Computed values

Crystal  Case  Functional  Remark  Result
SiH4/Si(100)-(2×1) with NH2 and H on opposite ends of each dimer and every NH2 on the same side of the row  0.85 intact molecules per nm²  RPA+rSE@PBEsol//r2SCAN+rVV10  not checked against measurements  Ead (negative values indicate attraction to the surface) -0.20 eV
O2 on alpha-cristobalite SiO2(101) bearing 4.9 surface Si-CH3 groups per nm²  0.61 intact molecules per nm²  ωB97M-V//r2SCAN+rVV10  not checked against measurements; at best metastable, as a reacted form is lower in r2SCAN+rVV10  Ead (negative values indicate attraction to the surface) -0.12 eV
tBuCOOH adsorbed on hydroxylated anatase TiO2(001), with 4.7 terminal OH per nm²  0.78 intact molecules per nm²  ωB97M-V//r2SCAN+rVV10  not checked against measurements; the real surface's reconstruction is left out  Ead (negative values indicate attraction to the surface) -0.97 eV
CuI adsorbed on Cu(111)  -  optB88-vdW//rev-vdW-DF2  the same calculation in rev-vdW-DF2 missed its lab check  adsorption energy, with more negative values meaning stronger binding -2.61 eV; reaction energy of formation from solid copper, gaseous HI and gaseous H2 -1.02 eV
NH2 adsorbate on the clean (0001) surface of ruthenium  0.99 intact molecules per nm²  rev-vdW-DF2  the same calculation in r2SCAN+rVV10 missed its lab check  Ead (negative values indicate attraction to the surface) -3.34 eV
AlMe3 adsorbed on amorphous HfO2 with 6.7 OH per nm²  0.84 intact molecules per nm²  r2SCAN+rVV10  not checked against measurements; one small patch, and a learned potential made the glass; counts from the monomer, though the vapour can be largely dimers; a bond of the surface opens  Ead (negative values indicate attraction to the surface) -1.72 eV
butanal adsorbed on amorphous Al2O3 with 7.2 OH per nm²  coverage 0.90 per nm², intact  RPBE-D3//r2SCAN+rVV10  not checked against measurements; one small patch, and a learned potential made the glass; the surface is metastable, as it has a lower form  Ead (negative values indicate attraction to the surface) -0.98 eV
NH3 adsorbed on Mo(110) already carrying 7.1 CO adsorbates per square nanometre  supercell area of 1.12 nm²  rev-vdW-DF2  this method missed its lab check on clean surfaces  adsorption energy, with more negative values meaning stronger binding -1.43 eV; ΔΔE_ads vs. clean surface (positive = weaker binding) -0.32 eV
Hf(NEtMe)4 adsorbed on 4H-SiC(0001), with one H on each top Si atom  0.64 intact molecules per nm²  HSE06-D3//r2SCAN+rVV10  not checked against measurements  Ead (negative values indicate attraction to the surface) -0.82 eV
O2 adsorbed on Ir(111) precovered with 1.9 (EtCp) per nm²  1.61 nm² cell  rev-vdW-DF2  this method missed its lab check on clean surfaces  adsorption energy, with more negative values meaning stronger binding -1.69 eV
ZrCp(NMe2)3 adsorbed on Si0.5Ge0.5(100)-(2×1), with one H on each dimer atom  0.82 intact molecules per nm²  HSE06-D3//r2SCAN+rVV10  not checked against measurements; one random arrangement of the alloy  Ead (negative values indicate attraction to the surface) -0.85 eV
CHF3 on the 2×1 reconstructed Ge(100) surface terminated by one H per dimer atom  0.78 intact molecules per nm²  r2SCAN+rVV10  not checked against measurements  Ead (negative values indicate attraction to the surface) -0.22 eV
CH4 adsorbed on an aluminum-terminated γ-TiAl(110) slab  -  rev-vdW-DF2  this method missed its lab check  adsorption energy, with more negative values meaning stronger binding -0.11 eV
SiF4 adsorbate on hexagonal La2O3(0001) bearing 10.0 OH per nm² from hydroxylation  0.83 intact molecules per nm²  rev-vdW-DF2//r2SCAN+rVV10  not checked against measurements; one of several forms of this termination; the surface is metastable, as it has a lower form; a bond of the surface opens  Ead (negative values indicate attraction to the surface) -2.14 eV
H2 adsorbed on Rh(111) precovered with 6.0 I per nm²  1.01 nm² cell  optB88-vdW//rev-vdW-DF2  the same calculation in rev-vdW-DF2 missed its lab check on clean surfaces  adsorption energy, with more negative values meaning stronger binding -0.20 eV
Zr(NEtMe)4 adsorbed on β-Si3N4(0001) with 6.0 NH2 and 6.0 NH per nm²  0.67 intact molecules per nm²  rev-vdW-DF2//r2SCAN+rVV10  not checked against measurements  Ead (negative values indicate attraction to the surface) -0.80 eV